Simulation summary

With r2SCAN-D4//ωB97X-D3(BJ), we obtain for the gas-phase dissociative ionization e⁻ + RhH(PF3)2 → Rh(PF3)2 + H⁺ + 2 e⁻ (remark: not checked against measurements) an Eth (thermochemical, 0 K) of 16.36 eV.

Calculations on the GaCl₂⁺ + Br + 2e⁻ channel in electron ionization of gaseous GaCl₂Br with ωB97M-V//ωB97X-D3(BJ) (remark: not checked against measurements) yield an Eth (thermochemical, 0 K) of 11.59 eV.

Calculations on the gas-phase dissociative ionization e⁻ + MoEtCl4 → MoCl4⁺ + C2H5 + 2 e⁻ with PBE0-D3(BJ)//ωB97X-D3(BJ) (remark: not checked against measurements) yield an Eth (thermochemical, 0 K) of 9.71 eV.

With r2SCAN-D4//ωB97X-D3(BJ), we obtain for the gas-phase ion-pair formation e⁻ + AlBr3(thf) → AlBr3⁻ + THF⁺ + e⁻ (thf: tetrahydrofuran) (remark: not checked against measurements) an Eth (thermochemical, 0 K) of 8.80 eV.

With PBE0-D3(BJ)//ωB97X-D3(BJ), we obtain for the gas-phase ion-pair formation e⁻ + IrCl(PF3) → Ir(PF3)⁺ + Cl⁻ + e⁻ (remark: not checked against measurements) an Eth (thermochemical, 0 K) of 8.18 eV.

Calculations on the gas-phase dissociative ionization e⁻ + Se(OH)(OiPr) → Se(OH) + OiPr⁺ (rearranged) + 2 e⁻ with ωB97M-V//ωB97X-D3(BJ) (remark: not checked against measurements) yield an Eth (thermochemical, 0 K) of 8.02 eV.

With PBE0-D3(BJ)//ωB97X-D3(BJ), we obtain for the NbOCl₂ + Cl⁺ + 2e⁻ channel in the electron ionization of gas-phase NbOCl₃ (remark: not checked against measurements) an Eth (thermochemical, 0 K) of 17.44 eV.

Calculations on the gas-phase dissociative ionization e⁻ + ScCl2(NEtMe) → ScCl2 + NEtMe⁺ (rearranged) + 2 e⁻ with B2GP-PLYP-D3(BJ)//ωB97X-D3(BJ) (remark: not checked against measurements) yield an Eth (thermochemical, 0 K) of 9.26 eV.

Calculations on the gas-phase dissociative electron attachment e⁻ + C2H3Cl → CHClCH⁻ (as loosely held pieces) + H (parent molecule: chloroethylene) with PBE0-D3(BJ)//ωB97X-D3(BJ) (remark: not checked against measurements) yield an Eth (thermochemical, 0 K) of 1.75 eV.

Calculations on the ionizing collision of an electron with a free LuS molecule yielding Lu + S⁺ + 2e with ωB97M-V//ωB97X-D3(BJ) (remark: not checked against measurements; includes a large, rough spin-orbit shift; an atom's spin-orbit lowering may be too small) yield an Eth (thermochemical, 0 K) of 15.37 eV.

With r2SCAN-D4//ωB97X-D3(BJ), we obtain for dissociative electron capture by Hf(NH₂)₄ in the gas phase giving Hf(NH₂)₃ + NH₂⁻ (remark: not checked against measurements) an Eth (thermochemical, 0 K) of 3.81 eV.

Calculations on the gas-phase dissociative ionization e⁻ + ZrCpMe2 → ZrMe2⁺ + Cp + 2 e⁻ with B2GP-PLYP-D3(BJ)//ωB97X-D3(BJ) (remark: not checked against measurements) yield an Eth (thermochemical, 0 K) of 10.86 eV.

With r2SCAN-D4//ωB97X-D3(BJ), we obtain for the reaction BHBr₂(g) + e⁻ → BHBr(g) + Br⁻(g) (remark: not checked against measurements) an Eth (thermochemical, 0 K) of 1.00 eV.

Calculations on the reaction SiClBrI₂(g) + e⁻ → SiBrI₂(g) + Cl⁻(g) with ωB97M-V//ωB97X-D3(BJ) (remark: not checked against measurements) yield an Eth (thermochemical, 0 K) of 0.84 eV.

With CCSD(T)//ωB97X-D3(BJ), we obtain for the CoCl + O⁺ + 2e⁻ channel in the electron ionization of gas-phase CoOCl (remark: not checked against measurements; some of this molecule's thresholds have a large triples correction; spin-contaminated) an Eth (thermochemical, 0 K) of 18.08 eV.

With PBE0-D3(BJ)//ωB97X-D3(BJ), we obtain for the TaCl₂ + Cl⁺ + 2e⁻ channel in the electron ionization of gas-phase TaCl₃ (remark: not checked against measurements; a ground state's spin is unsure) an Eth (thermochemical, 0 K) of 17.73 eV.

Calculations on the gas-phase dissociative ionization e⁻ + BiF3 → BiF2 + F⁺ + 2 e⁻ with r2SCAN-D4//ωB97X-D3(BJ) (remark: not checked against measurements) yield an Eth (thermochemical, 0 K) of 21.98 eV.

Calculations on electron-impact ion-pair formation from gas-phase SbFCl giving SbF⁺ and Cl⁻ with ωB97M-V//ωB97X-D3(BJ) (remark: not checked against measurements) yield an Eth (thermochemical, 0 K) of 8.33 eV.

Calculations on the gas-phase dissociative electron attachment e⁻ + FeO(OH) → Fe(OH) + O⁻ with r2SCAN-D4//ωB97X-D3(BJ) (remark: not checked against measurements; a ground state's spin is unsure) yield an Eth (thermochemical, 0 K) of 3.50 eV.

With r2SCAN-D4//ωB97X-D3(BJ), we obtain for the gas-phase dissociative ionization e⁻ + ZnCl2(C2H4) → ZnCl(C2H4) + Cl⁺ + 2 e⁻ (remark: not checked against measurements) an Eth (thermochemical, 0 K) of 17.07 eV.

With PBE0-D3(BJ)//ωB97X-D3(BJ), we obtain for the gas-phase dissociative ionization e⁻ + MoHCl → MoH + Cl⁺ + 2 e⁻ (remark: not checked against measurements) an Eth (thermochemical, 0 K) of 16.82 eV.

Calculations on the SiBr⁺ + I + 2e⁻ channel in electron ionization of gaseous SiBrI with PBE0-D3(BJ)//ωB97X-D3(BJ) (remark: not checked against measurements) yield an Eth (thermochemical, 0 K) of 10.33 eV.

Calculations on the gas-phase ion-pair formation e⁻ + AlMe(NMe2)2 → AlMe(NMe2)⁺ + NMe2⁻ + e⁻ with r2SCAN-D4//ωB97X-D3(BJ) (remark: not checked against measurements) yield an Eth (thermochemical, 0 K) of 9.58 eV.

Calculations on the gas-phase dissociative electron attachment e⁻ + i-C3F7CN → i-C3F7 + CN⁻ (parent molecule: heptafluoroisobutyronitrile) with B2GP-PLYP-D3(BJ)//ωB97X-D3(BJ) (remark: not checked against measurements) yield an Eth (thermochemical, 0 K) of 0.79 eV.